LiCl(100)/Mg2NF(001) junction by r²SCAN+rVV10 -> W_sep 0.550 J/m^2, closest atomic contact across the interface 2.08 angstrom, interfacial dipole shift 1.70 eV